amorphous Si2N2O terminated with 1.7 NH2, 3.4 OH and 3.4 NH groups per nm², etch step (*NH)2(*O)Si(OH) + HF(g) + HF(g) → (*NH)2SiF(OH) + *OH + HF(g) (HF breaking the Si-O back bond, with a second HF as the proton's relay), Si site with initial bond lengths Si-O 1.62, 1.66 Å and Si-N 1.70, 1.73 Å, breaking the 1.66 Å bond, 1.18 nm² cell; r²SCAN+rVV10 (remark: one patch of a glass that a learned potential made; one site of one small amorphous model; the surface is metastable, as it has a lower form); Hirshfeld charge at the saddle point on the Si atom taking part in the reaction 0.55 e